Computed values

3C-SiC [F4̄3m], scandium-for-carbon substitution by HSE06 + a hydrogenic model with r²SCAN's band mass (remark: less sure for a partly filled d or f shell; not checked against measurements) -> (+/0) thermodynamic transition level above the valence band edge 2.19 eV, (+/0) thermodynamic transition level below the conduction band edge 0.04 eV
the aqueous cleavage of the Si-N bond of Si(NH2)3-NHSi(NH2)3 (a cluster model of silicon nitride) by F⁻, 3 further explicit waters, etchant at 1 mol/L, associative path by LC-ωPBE-D3(BJ)/SMD//B3LYP-D4 (remark: this method missed its lab check; ωB97M-V's Si-N barriers are far below those from measured etch rates) -> free energy of activation ΔG_act (25 °C, max. rise from reactants or any prior minimum) 81.7 kJ mol⁻¹, base-10 logarithm of the per-bond Eyring rate in s⁻¹ at 25 °C and an etchant concentration of 1 mol L⁻¹ -1.5
AlH₂* → AlH* + H* on the Al-terminated Al₃Ta(110) surface by RPBE//rev-vdW-DF2 (remark: the saddle has no imaginary mode on a rigid slab; the top lies below the separated reactants or products) -> activation energy from the adsorbed reactant 0.45 eV
a-Ga₂O₃, Ga atom (with a share of the trapped electrons; neighbours O at 1.88, 1.94, 2.04 and 2.07 Å; nearest metal Ga at 2.60 Å; 1.63 Å from the defect) at an O vacancy (charge 0; the missing O was bonded to 3 Ga; nearest metals Ga at 1.4 Å, Ga at 1.6 Å, Ga at 2.1 Å, Ga at 3.0 Å and Ga at 3.4 Å) by LAK on r²SCAN geometries (remark: such values missed their lab check; a learned potential made the glass) -> ⁷¹Ga quadrupole coupling constant (C_Q) -22.5 MHz, η (EFG) 0.14
non-crystalline Al₂O₃ with 7.2 surface OH groups per square nanometer, reaction O-[C4H12NSi]* + MoOCl4 → O-MoCl4(O[C4H12NSi])* at a full inhibitor layer of bis(dimethylamino)dimethylsilane (bound by SiMe2(NMe2)2 + H* → SiC4H12N* + C2H7N; 1.8 per nm²), 1.11 nm² supercell, gas pressure 10 Pa by transition-state theory on HSE06-D3(BJ)//r²SCAN+rVV10 (remark: not checked against measurements; from a constrained structure, not a true saddle; its electronic state is in doubt; one patch of a glass that a learned potential made; the product can fall back, so it assumes a further step that takes 1 s; the slab has a lower form; with estimated vibrations) -> log10(net TOF / s⁻¹) at 250 °C, without competing reactions -10.0, log10(net TOF / s⁻¹) at 400 °C, without competing reactions -8.0, log10(net TOF / s⁻¹) at 550 °C, without competing reactions -8.3
gaseous Ru(allyl)I(CO)2, name: (allyl)dicarbonyliodoruthenium by ωB97X-D3(BJ) -> Hirshfeld charge q(Ru) 0.34 e, total Hirshfeld charge of the allyl fragment -0.02 e, Hirshfeld charge q(I) -0.31 e, minimum Hirshfeld fragment charge of one carbonyl ligand -0.02 e, highest Hirshfeld charge on any carbonyl ligand 0.00 e
isolated system of one neutral neon atom and one neutral palladium atom, lowest electronic state found, relative to the separated-atom limit by scalar-relativistic CCSD(T) (remark: not checked against measurements) -> E_int at R = 0.6 Å 500.9 eV, E_int at R = 0.7 Å 293.9 eV, E_int at R = 0.8 Å 180.9 eV, E_int at R = 0.9 Å 114.4 eV, E_int at R = 1 Å 72.68 eV, E_int at R = 1.1 Å 45.91 eV
electron-induced heterolytic cleavage CrO₂Br₂ → CrOBr₂⁺ + O⁻ in the gas phase by r²SCAN-D4//ωB97X-D3(BJ) (remark: not checked against measurements; the double hybrid and the other functionals disagree) -> reaction threshold energy from thermochemistry at 0 K 12.87 eV
hydrogenated amorphous silicon carbonitride (a-SiCN:H, 39 at.% H, Si₃₆N₂₂C₂₈H₅₄ cell), reaction Si-N + NH3 → Si-NH2 + H-N of one molecule with one Si-N bond, cleavage of one typical 1.77 Å bond between the attacked Si (bonded to 1 N, 3 C) and N (bonded to 3 Si, at 113° and 119° to the cleaved bond) by r²SCAN+rVV10 (remark: this method missed its lab check on reaction energies; the glass is a bond-switching model) -> reaction energy relative to the gas-phase molecule and the pristine glass (negative = exothermic) 1.17 eV
(001)-oriented ferroelectric BaTiO₃ film (P4mm) sandwiched between short-circuited iridium-terminated IrAl(001) electrodes, 16 cation planes thick, ending in TiO2 below and BaO above, CsCl-type IrAl strained to fit the film, abrupt single-domain model, polarized away from the top interface by r²SCAN+rVV10 (remark: not checked against measurements; the electrode is strained by up to 6.2%; carriers spilled into the film in r2SCAN+rVV10, so barriers and fields reflect a pinned band edge, not the interface) -> out-of-plane zero-field polarization of the structure at the film center 33.3 μC cm⁻², displacement field D in the middle of the film 33.5 μC cm⁻²
one additional H atom incorporated in an amorphous Ir₄₅Ta₅₅ matrix, ensemble average over cells, tunneling effects ignored by PBEsol + harmonic transition-state theory on rescaled r²SCAN geometries and vibrations (remark: the same calculation in r2SCAN missed its lab check on diffusion barriers; for H in metallic glasses such barriers are mostly above the measured ones; a learned potential made the glass; may be off by several orders of magnitude) -> log₁₀(D/m² s⁻¹) at 25 °C -22.8, log₁₀(D/m² s⁻¹) at 100 °C -19.5, log₁₀(D/m² s⁻¹) at 400 °C -13.7
isolated system of one neutral carbon atom and one neutral gold atom, μ < 0 if Au is δ−, lowest-energy electronic solution found by scalar-relativistic r²SCAN -> dipole moment with the atoms 0.5 Å apart -2.00 D, dipole moment with the atoms 0.6 Å apart -1.48 D, dipole moment with the atoms 0.7 Å apart -3.31 D, dipole moment with the atoms 0.8 Å apart -2.48 D, dipole moment with the atoms 0.9 Å apart -1.82 D, dipole moment with the atoms 1 Å apart -1.16 D
isolated system of one neutral phosphorus atom and one neutral manganese atom, lowest state found, impact parameter b = 0, vs. E_cm by scalar-relativistic r²SCAN (remark: not checked against measurements) -> minimum approach distance at an energy of 1 eV 1.642 Å, minimum approach distance at an energy of 3 eV 1.552 Å, minimum approach distance at an energy of 10 eV 1.376 Å, minimum approach distance at an energy of 30 eV 1.151 Å, minimum approach distance at an energy of 100 eV 0.897 Å, minimum approach distance at an energy of 300 eV 0.684 Å
the gas-phase dissociative ionization e⁻ + O2 → O⁺ + O + 2 e⁻, parent molecule: oxygen by CCSD(T)//ωB97X-D3(BJ) (remark: not checked against measurements) -> reaction threshold energy from thermochemistry at 0 K 18.51 eV
the gas-phase dissociation GaMeF2 → GaMeF + F by CCSD(T)//ωB97X-D3(BJ) (remark: not checked against measurements) -> bond dissociation energy at 0 K 5.59 eV
D022 TaPd3 [I4/mmm], r2SCAN structure by r²SCAN with spin–orbit coupling + Boltzmann transport with a constant mean free path (remark: the same calculation in r2SCAN missed its lab check) -> apparent carrier concentration from the magnitude of the mean Hall coefficient at 295 K 3.67 ×10²² cm⁻³, Hall mobility per nm of mean free path at 295 K 1.11 cm²/Vs
breakdown of RhCl(CO)* into RhCl* and CO* on an Rh(111) surface carrying a preadsorbed Cl layer of 3.0 atoms per nm², cell cross-section 1.01 nm^2 by harmonic transition-state theory on rev-vdW-DF2 (remark: this method missed its lab check on clean surfaces' barriers; the saddle has no imaginary mode on a rigid slab) -> log10 k_fwd (s⁻¹) at 200 °C 5.0, log10 k_fwd (s⁻¹) at 300 °C 6.3, log10 k_fwd (s⁻¹) at 400 °C 7.2, log10 k_b (s⁻¹ per site, unit coverages) at 300 °C 10.4
Si(100) (2×1) reconstructed surface with every dimer atom capped by one Cl, reaction SiH3Me → SiH2Me* + H* (opening one of the surface's Si-Si bonds; SiH3Me = methylsilane), simulation cell cross-section 1.18 nm² by HSE06-D3(BJ)//r²SCAN+rVV10 (remark: not checked against measurements) -> reaction energy from the separated reactants to the adsorbed products 0.67 eV
clean Ir(111), C atom (in C2H6N; bonded to 3 H and N; one of 2 alike) of the adsorbed product of the step SiMe3* → SiMe2* + Me* (earlier: SiMe3(NMe2) dissociates at its bond to NMe2), at a coverage of 0.98/nm² by r²SCAN ΔSCF on r²SCAN+rVV10 geometries (remark: its lab check passed, but had no case like this; the product may have lower forms) -> binding energy E_b of the carbon 1s level with respect to the Fermi energy after calibration to one experimental line 284.91 eV
amorphous SiO₂ surface carrying 4.1 × 10¹⁴ OH/cm², band of the antisymmetric deformation of CH3 bonded to Si (6 modes per cell) at the reacting site after the step O-H* + SiMe3(OEt) → O-SiMe3* + EtOH, supercell cross-section 1.5 nm² by r²SCAN+rVV10 (remark: not checked against measurements; one small patch, and a learned potential made the glass; the product may have lower forms) -> infrared intensity per cell for polarization perpendicular to the surface 7.2 km/mol
reduced-density amorphous InGaZnO₄ (ρ = 5.24 g cm⁻³), O atom (bonded to 1 In, 1 Ga and 1 Zn; 2.90 Å from the defect) at interstitial H (charge +1; as a hydroxyl; nearest metals Zn at 2.6 Å, In at 2.6 Å, In at 2.7 Å, Zn at 2.9 Å and Zn at 3.1 Å) by HSE06 on r²SCAN geometries (remark: such values missed their lab check; a learned potential made the glass) -> ¹⁷O C_Q 5.48 MHz
zincblende AlP [F4̄3m], beryllium-for-aluminum substitution, -1 charge state, 1 × 10²⁰ defects per cm³, excluding phonon scattering by free carriers by HSE06 (partly with r²SCAN force constants) + T-matrix and Boltzmann transport (remark: the same calculation in r2SCAN missed its lab check on dopants that give free carriers) -> average phonon-defect scattering rate at 1 THz due to the mass difference only 0.015 ns⁻¹, average phonon-defect scattering rate at 1.5 THz due to the mass difference only 0.078 ns⁻¹, average phonon-defect scattering rate at 2 THz due to the mass difference only 0.27 ns⁻¹, average phonon-defect scattering rate at 3 THz due to the mass difference only 1.8 ns⁻¹, average phonon-defect scattering rate at 4 THz due to the mass difference only 9.1 ns⁻¹, average phonon-defect scattering rate at 6 THz due to the mass difference only 43 ns⁻¹
La_Si in an amorphous-SiO₂ stack between Ru(0001) electrodes carrying 1.1×10¹⁴ additional O per cm², interface 1, 2.8 Å from the electrode's outermost plane, site with 4 O neighbours, 10.5×10¹³ per cm² by LAK (remark: one site in one model; includes another atom's leaving its site; not checked against measurements) -> formation energy at the electrode's Fermi level (against double hcp La and Si) -1.77 eV
slab model of the tetragonal Hf₀.₅Zr₀.₅O₂ (110) surface (P42/nmc, free-standing, 6 cation layers), indices based on a 3.6 × 3.6 × 5.2 Å unit cell, alternating Hf/Zr layers, 2 substitution(s) of 2 F for one O per 26 Å² on each side by r²SCAN+rVV10 (remark: not checked against measurements; it may have no barrier to the lower form; only metastable) -> surface formation energy (mean of both faces, relative to the crystal and free HF and H2O at 0 K) -1.4 J/m^2, energy with respect to the bulk monoclinic (P21/c) phase and isolated HF and H₂O molecules at 0 K -278.0 meV per cation, ΔE per O → 2 F exchange vs. the bare slab (HF in, H₂O out, negative if favorable) -2.913 eV, E − E_min (E_min: lowest energy found for this film) 60 meV per cation, absolute vacuum-level difference between the two surfaces 0.00 eV, shift in bulk-based ionization potential from the bare-slab value (averaged over both surfaces) 0.15 eV